Calculated properties

[r2SCAN+rVV10] HgAtF (space group P-1): enthalpy of formation = -0.91 eV/atom
[r2SCAN+U] Al1 Cr1 Cu2 O4 (space group P-3m1): electron band mass = 1.50 m₀
[r2SCAN+rVV10 shifted to the HSE06 gap] C3H5N7O2 (space group Cc): index of refraction at 28° to the a-axis for a wavelength of 589 nm = 1.49, real part of the refractive index for E ∥ b at 589 nm = 1.90, principal index of refraction at λ = 589 nm with vibration direction 16° from c = 1.96
[r2SCAN shifted to the HSE06 gap + SOC] Ba1 Pb4 S5 (space group Immm): long-wavelength refractive index = 3.48, high-frequency relative permittivity = 12.1, real part of the complex refractive index at 589 nm = 4.29, birefringence in the long-wavelength limit = 0.204, birefringence Δn at 589 nm = 0.497, direct optical absorption onset E_onset at 1 μm⁻¹ = 1.09 eV
[r2SCAN] Ti2Co12P7 (space group P-6): G = 112 GPa, modulus of elasticity = 290 GPa, Poisson coefficient = 0.29, volumetric mass density = 7.29 g/cc, K = 231 GPa, universal anisotropy = 0.03
[r2SCAN] B4 Co4 La1 Sc1 (space group P4/mmm): enthalpy of formation = -0.49 eV/atom
[r2SCAN+U] Hg1 Ni1 O6 Pu1 (space group C2/c): enthalpy of formation = -1.41 eV/atom
[r2SCAN+rVV10] Tl6Te3S (space group C2/m): Fermi-level density of states g(E_F) in the presence of SOC = 0.04 per eV per atom
[r2SCAN+rVV10] Ag3 Cl4 Na1 (space group I-42m): V/N = 22.4 A^3/atom
[r2SCAN+rVV10] germanium(IV) selenide (space group Fdd2): G = 12.7 GPa, modulus of elasticity = 31.7 GPa, Poisson coefficient = 0.25, volumetric mass density = 4.38 g/cc, K = 19.5 GPa, universal anisotropy = 1.2 [experiment: GeSe2 (amorphous): shear modulus 10 GPa, Young's modulus 27.5 GPa; GeSe2 (orthorhombic): density 4.345 g/cm³]
[HSE06] Au1 Ba8 Bi5 (space group I-4): calculated E_gap = 1.02 eV
[r2SCAN] Au7 Ga4 La3 (space group C2/m): La 5d electron count per atom (filled states) = 2.2, mean energy of the filled lanthanum 5d states measured from the Fermi level = -2.92 eV, La 4f electron count per atom (filled states) = 0.2, mean energy of the filled lanthanum 4f states measured from the Fermi level = -2.21 eV, Au 5d electron count per atom (filled states) = 9.6, mean energy of the filled gold 5d states measured from the Fermi level = -4.94 eV
[r2SCAN+rVV10] Be1 Cl4 Rb2 (space group P2_1/m): distance between the nearest beryllium and chlorine atoms = 2.02 Å, distance between the nearest rubidium and chlorine atoms = 3.17 Å
[r2SCAN+rVV10] C20H17N3O3 (space group P1): G = 4.3 GPa, modulus of elasticity = 11.6 GPa, Poisson coefficient = 0.36, volumetric mass density = 1.43 g/cc, K = 11.9 GPa, universal anisotropy = 3.2
[r2SCAN] Cu2 In1 Y6 (space group Immm): DOS(E_F) = 0.75 per eV per atom
[r2SCAN] Li2PtGa2 (space group R-3m): resistivity × MFP, worst axis = 16.8 ×10⁻¹⁶ Ω m²
[r2SCAN+U] Ba7Mn(BO3)6 (space group R-3): calculated E_gap = 1.90 eV
[r2SCAN] Li2LaTcN4 (space group Pmn21): N 2p electron count per atom (filled states) = 4.1, normalized first moment of the occupied N 2p projected density of states about the VBM = -2.16 eV
[r2SCAN] Ti2Co2Zn (space group P4/mbm): V/N = 13.5 A^3/atom
[r2SCAN] Ag1 Co1 Y4 (space group F-43m): enthalpy of formation = -0.13 eV/atom
[r2SCAN+rVV10] C9H14N3O10S3Sm (space group P-1): B_0 = 24 GPa
[r2SCAN+rVV10] Cl6 In1 Pu2 (space group P-31m): valence band effective density of states N_v at room temperature = 1.1e+21 cm^-3, energy offset ΔE to the next same-spin valence band = 0.33 eV, energy distance to the opposite-spin VBM = 2.48 eV
[r2SCAN] In7 Ir2 Zr1 (space group I4/mmm): Zr 4d electron count per atom (filled states) = 3.2, mean energy of the filled zirconium 4d states measured from the Fermi level = -2.00 eV, Ir 5d electron count per atom (filled states) = 8.2, mean energy of the filled iridium 5d states measured from the Fermi level = -2.41 eV, In 5s electron count per atom (filled states) = 1.0, mean energy of the filled indium 5s states measured from the Fermi level = -6.00 eV
[r2SCAN+U] O12 P3 Sn1 Ti2 (space group R-3c): EFG V_zz (Ti) = -5.19 ×10²¹ V/m², titanium electric field gradient (EFG) asymmetry parameter = 0.00, absolute value of the nuclear quadrupole coupling constant of titanium = 31.0 MHz, frequency of the uppermost Ti NQR line = 6.64 MHz, EFG V_zz (Sn) = -9.17 ×10²¹ V/m², tin electric field gradient (EFG) asymmetry parameter = 0.00
[r2SCAN+rVV10] C19H13CoNO5 (space group C2/c): effective electron mass in the b direction = 1.3 m₀, m_e* (15° from a*) = 3.2 m₀, electron effective mass at 15° from the c axis = 6.8 m₀
[r2SCAN] Chevrel phase HoMo6S8: stiffness coefficient c15 = 4.9 GPa
[r2SCAN+rVV10] Rb3 Sc1 Te6 Tm2 (space group C2/m) (remark: 4f levels left out): convex hull distance ΔE_hull = 1 meV/atom, volumetric mass density = 5.54 g/cc
[HSE06] Bi2Po2Se (space group R-3m): calculated E_gap = 0.25 eV
[r2SCAN] Cu1 Ir2 Mg1 Sc4 (space group R-3m): λ_dip (reflectance) = 470 nm, reflectance at the local minimum of the reflection spectrum = 37 %
[r2SCAN] Ba1 Ga1 Ge1 Ir2 (space group P4/nmm), Mössbauer signal from 193Ir nuclei: average isomer shift relative to Ir metal = 0.21 mm/s
[r2SCAN+U] U5O12Cl (space group Pmma): convex hull distance ΔE_hull = 0.0 meV/atom, volumetric mass density = 8.07 g/cc
[r2SCAN+U] Fe4 Mo6 O24 Zn3 (space group P-1): stiffness coefficient c11 = 145 GPa, stiffness coefficient c12 = 61.7 GPa, stiffness coefficient c13 = 54.0 GPa, stiffness coefficient c22 = 96.9 GPa, stiffness coefficient c23 = 25.2 GPa, stiffness coefficient c33 = 66.7 GPa